C10H9Cl2N3Zn (space group #2) was studied in r2SCAN+rVV10 shifted to the HSE06 gap, where its n(589 nm) at 23° from the a axis equals 1.61, its n(589 nm) at 34° from the b axis equals 1.94 and its index of refraction at 589 nm for light polarized 45° from the c-axis equals 2.15.
CaAl2Se4 (space group Cccm) was studied in r2SCAN+rVV10 shifted to the HSE06 gap, where its index of refraction along a at a wavelength of 589 nm equals 2.53, its refractive index at 589 nm for light polarized along b equals 2.41 and its refractive index at 589 nm for light polarized along c equals 2.41.
Within r2SCAN+rVV10 shifted to the HSE06 gap, Cs6Po2O (space group P-3m1) is found to have a no(589 nm) of 2.31 and a refractive index at 589 nm for light polarized along c of 2.37.
Within r2SCAN shifted to the HSE06 gap, Sn2PtOsNb2 (space group #122) is found to have a no(589 nm) of 6.65 and a refractive index at 589 nm for light polarized along c of 6.57.
AgSrF6 (space group #2) was studied in r2SCAN shifted to the HSE06 gap, where its n(589 nm) at 30° from the b axis equals 2.05, its n(589 nm) at 37° from the a axis equals 2.22 and its index of refraction at 589 nm for light polarized 45° from the c-axis equals 2.79.
InTmPbBr6 (space group #163) was studied in r2SCAN+rVV10 shifted to the HSE06 gap, where its no(589 nm) equals 2.16 and its refractive index at 589 nm for light polarized along c equals 2.10.
WAgAsO6 (space group #163) was studied in r2SCAN shifted to the HSE06 gap, where its no(589 nm) equals 2.44 and its refractive index at 589 nm for light polarized along c equals 2.27.
ZnCuF4 (space group #82) was studied in r2SCAN shifted to the HSE06 gap, where its no(589 nm) equals 1.47 and its refractive index at 589 nm for light polarized along c equals 1.40.
Within r2SCAN+rVV10 shifted to the HSE06 gap, K3PbIn3Br8 (space group R-3m) is found to have a no(589 nm) of 2.03 and a refractive index at 589 nm for light polarized along c of 2.02.
Within r2SCAN shifted to the HSE06 gap, TaLiSe3 (space group #5) is found to have a refractive index at 589 nm for light polarized along b of 2.48, an index of refraction at 589 nm for light polarized 8° from the c-axis of 2.96 and a refractive index at 589 nm nearly normal to the bc plane of 3.61.
C15H16N2O (space group #9) was studied in r2SCAN+rVV10 shifted to the HSE06 gap, where its index of refraction at 589 nm for light polarized 52° from the c-axis equals 1.59, its n(589 nm) at 36° from the a axis equals 1.90 and its refractive index at 589 nm for light polarized along b equals 1.99.
Within r2SCAN shifted to the HSE06 gap, GdNdS3 (space group #63) is found to have an index of refraction along a at a wavelength of 589 nm of 2.84, a refractive index at 589 nm for light polarized along b of 2.75 and a refractive index at 589 nm for light polarized along c of 2.71.
Ba5GeBi2 (space group Pnma) was studied in r2SCAN shifted to the HSE06 gap+SOC, where its index of refraction along a at a wavelength of 589 nm equals 3.44, its refractive index at 589 nm for light polarized along b equals 2.93 and its refractive index at 589 nm for light polarized along c equals 3.13.
Hg2Li2TeO6 (space group #12) was studied in r2SCAN shifted to the HSE06 gap, where its n(589 nm) at 21° from the a axis equals 1.95, its refractive index at 589 nm for light polarized along b equals 1.96 and its index of refraction at 589 nm for light polarized 16° from the c-axis equals 2.28.
Within r2SCAN shifted to the HSE06 gap+SOC, K2FrAt3 (space group #164) is found to have a no(589 nm) of 1.93 and a refractive index at 589 nm for light polarized along c of 1.94.
InBi3S6 (space group #160) was studied in r2SCAN+rVV10 shifted to the HSE06 gap, where its no(589 nm) equals 4.15 and its refractive index at 589 nm for light polarized along c equals 3.93.
Within r2SCAN+rVV10 shifted to the HSE06 gap, RbNaAg2Br4 (space group I222) is found to have an index of refraction along a at a wavelength of 589 nm of 1.98, a refractive index at 589 nm for light polarized along b of 1.96 and a refractive index at 589 nm for light polarized along c of 1.85.
BaCa2V2O8 (space group R-3m) was studied in r2SCAN shifted to the HSE06 gap, where its no(589 nm) equals 2.03 and its refractive index at 589 nm for light polarized along c equals 2.06.
Os2OBr8 (space group C2/m) was studied in r2SCAN+rVV10 shifted to the HSE06 gap, where its refractive index at 589 nm for light polarized along b equals 2.80, its index of refraction at 589 nm almost perpendicular to the ab-plane equals 2.60 and its n(589 nm) at 9° from the a axis equals 2.77.
UNa3O4 (space group #139) was studied in r2SCAN+U shifted to the HSE06 gap, where its no(589 nm) equals 1.82 and its refractive index at 589 nm for light polarized along c equals 1.92.
Within r2SCAN+U shifted to the HSE06 gap, MnK3O3 (space group #14) is found to have a n(589 nm) at 41° from the a axis of 1.69, a refractive index at 589 nm for light polarized along b of 1.83 and an index of refraction at 589 nm for light polarized 47° from the c-axis of 1.87.
YLa3Se6 (space group #58) was studied in r2SCAN+rVV10 shifted to the HSE06 gap, where its index of refraction along a at a wavelength of 589 nm equals 3.02, its refractive index at 589 nm for light polarized along b equals 3.09 and its refractive index at 589 nm for light polarized along c equals 3.04.
SrScH5 (space group C2/c) was studied in r2SCAN shifted to the HSE06 gap, where its index of refraction along a at a wavelength of 589 nm equals 2.09, its refractive index at 589 nm for light polarized along b equals 2.10 and its refractive index along c* at a wavelength of 589 nm equals 2.16.
Within r2SCAN+U+rVV10 shifted to the HSE06 gap, FeF6 (space group #15) is found to have a refractive index at 589 nm for light polarized along b of 1.57, a n(589 nm) at 5° from the a axis of 1.58 and an index of refraction at 589 nm almost perpendicular to the ab-plane of 1.90.